compound; case; functional; strain energy [meV per atom]; applied uniaxial stress (σ > 0 for tension) [GPa]
L12 PdAu3; -1.5% uniaxial strain along [001]; DFT (PBEsol); 0.718; -0.775